NaBiF₆ (space group #148) was studied in r²SCAN, where its F₂ release energy equals 2.22 eV per molecule and its relative mass loss Δm/m_0 for the first F₂ release step equals 11.0 %. NiCoSe₂ (space group #115) was studied in r²SCAN, where its density ρ equals 5.94 g/cm3, its cohesive energy equals 3.88 eV/atom and its density of states at the Fermi level equals 0.525 per eV per atom. CaY₂HfO₆ (space group #8) was studied in HSE, where its magnetic moment per atom equals 0.00 μ_B/atom. Within r²SCAN, Li2FeO2 (space group Immm) is found to have a magnetic moment per atom of 0.00 μ_B/atom. Rb₂LiYH₆ (space group #225) was studied in GGA-PBE, where its density ρ equals 2.67 g/cm3, its energy relative to competing phases equals 134 meV per atom and its cohesive energy equals 2.35 eV/atom. ordered Cs₀.₅Rb₀.₅SCN (space group #1) was studied in r²SCAN, where its density ρ equals 2.68 g/cm3, its energy relative to competing phases equals 42 meV per atom and its cohesive energy equals 4.54 eV/atom. ordered Cs₀.₅Rb₀.₅AgH₂ (space group #82) was studied in r²SCAN, where its density ρ equals 4.90 g/cm3, its energy relative to competing phases equals 13 meV per atom and its cohesive energy equals 2.18 eV/atom. SrSiOS₂ (space group #14) was studied in HSE, where its computed min. direct gap equals 5.16 eV. Within r²SCANh, Li4Be3Ge2O9 (space group P63cm) is found to have a magnetic moment per atom of 0.00 μ_B/atom. CsLaCdTe3 (space group R3m) was studied in HSE, where its computed E_gap equals 2.02 eV. ZrICl (space group #12) was studied in an optimally tuned hybrid with spin-orbit coupling, where its computed E_gap equals 0.91 eV. Within GGA-PBEsol, K₃W₄O₁₂ (space group #123) is found to have a density ρ of 7.38 g/cm3 and a density of states at the Fermi level of 0.18 per eV per atom. Within r²SCAN, 2H-BaNiO₃ is found to have a density ρ of 6.14 g/cm3 and a cohesive energy of 5.00 eV/atom. Zn2MnPI3 (space group Pmm2) was studied in r²SCAN, where its computed min. direct gap equals 2.10 eV. Within HSE, K₂MnS₂ (space group #72) is found to have a computed min. direct gap of 3.69 eV. TmCrO₃ (space group #62) was studied in r²SCAN, where its density ρ equals 8.41 g/cm3 and its energy relative to competing phases equals -41 meV per atom.